Simulation summary

rhombohedral CdPbTe2 (R3m), substitutional indium on the cadmium site (InCd), 1 in 7 by r2SCAN+D3(BJ) -> substitution energy 0.18 eV
Pt2Al3 (P-3m1), Ga substituting for Al (11-fold site), under -0.8% of biaxial strain in the (0001) plane, 1 in 27 by SevenNet-0 (machine-learned potential) -> substitution energy 0.55 eV
InGaAlAs3 (Cm), Mg substituting for Ga (site 2 of 2), 1 in 6 by LDA -> substitution energy 0.28 eV
orthorhombic AuLa (Cmcm), substitutional zirconium on the lanthanum site (ZrLa), 1 in 12 by GGA-PBEsol -> substitution energy 1.03 eV